Simulation summary

We ran HSE06 hybrid DFT on Sc(Ga)-Cd(Ga) in GaN (charge 0, spin 1/2, about Cs symmetry, nucleus: N with 2 Ga at 1.89 Å, 1 Sc at 2.04 Å and 1 Cd at 2.14 Å, 3.49 Å from the atom with the most spin) and found that its spin-up minus spin-down p occupation in the atom's PAW sphere is 0.047 electrons. We ran HSE06 hybrid DFT on a Ni(Zr) center in monoclinic ZrO2 (charge +1, spin 1/2, about C1 symmetry, nucleus: O with 1 Ni at 1.93 Å and 2 Zr at 2.42 to 2.47 Å, with the most spin) (remark: a lower, rearranged state exists) and found that its spin-up minus spin-down p occupation in the atom's PAW sphere is 0.742 electrons. We ran HSE06 hybrid DFT on Y(Ge)-Y(Ge) in alpha-quartz GeO2 (charge -1, spin 1/2, about C1 symmetry, nucleus: O with 1 Ge at 1.81 Å, with the most spin) (remark: this charge is never the stable one) and found that its spin-up minus spin-down p occupation in the atom's PAW sphere is 0.719 electrons. We ran HSE06 hybrid DFT on Si(B)-O(N) in h-BN (at the measured lattice, charge +1, spin 1/2, about Cs symmetry, nucleus: O with 2 B at 1.47 Å and 1 Si at 1.75 Å, part of the defect, 1.75 Å from the atom with the most spin) and found that its spin-up minus spin-down p occupation in the atom's PAW sphere is 0.044 electrons. We ran HSE06 hybrid DFT on Zn(Al)-Ge(Al) in α-Al2O3 (No. 167) (charge +1, spin 1/2, about C1 symmetry, nucleus: O with 4 Al at 1.86 to 1.98 Å, 4.62 Å from the atom with the most spin) and found that its spin-up minus spin-down p occupation in the atom's PAW sphere is 0.025 electrons. When Li(i)-N(O) in monoclinic HfO2 (charge +1, spin 1/2, on the O site with 3 Hf at a mean 2.08 Å, about C1 symmetry, nucleus: O with 3 Hf at 2.05 to 2.14 Å, 2.81 Å from the atom with the most spin) is calculated with HSE06 hybrid DFT (remark: this charge is never the stable one), the spin-up minus spin-down p occupation in the atom's PAW sphere is 0.026 electrons. When Sc(Hf)-F(O) in ordered Hf0.5Zr0.5O2 (No. 7) (polar orthorhombic phase, Hf and Zr in alternate (001) planes, charge -1, spin 1/2, on the O site with 2 Hf and 1 Zr at a mean 2.11 Å, about C1 symmetry, nucleus: O with 2 Hf at 2.03 to 2.16 Å and 1 Zr at 2.12 Å, 3.51 Å from the atom with the most spin) is calculated with HSE06 hybrid DFT, the spin-up minus spin-down p occupation in the atom's PAW sphere is 0.015 electrons. When Cu(i)-Zr(Si) in α-quartz SiO2 (No. 154) (charge +2, spin 1/2, about C1 symmetry, nucleus: O with 2 Si at 1.62 to 1.65 Å, 2.62 Å from the atom with the most spin) is calculated with HSE06 hybrid DFT, the spin-up minus spin-down p occupation in the atom's PAW sphere is 0.010 electrons.